DFT (r2SCAN) gives nitrogen vacancy near the interface of (0001)-oriented GaN with Al$_{2}$O$_{3}$ (3.5 Å into the GaN from interface 2, the N face, (000-1), of GaN against Al2O3, at a site bonded to 4 Ga) (remark: one site in one model; shallow levels aren't counted) a stable charge with the Fermi level at the VBM of GaN of 3 e and a stable charge with the Fermi level at the CBM of GaN of 1 e.
HISS gives an O vacancy close to the SiO$_{2}$/GaN interface for the two polar orientations of GaN (1.8 Å into the amorphous SiO2 from interface 2, the N face, (000-1), of GaN against SiO2, at a site bonded to 1 Ga + 1 Si) (remark: one site in one model; shallow levels aren't counted; the defect moves or rebonds away from this site) a stable charge with the Fermi level at the VBM of GaN of 2 e and a stable charge with the Fermi level at the CBM of GaN of 0.00 e.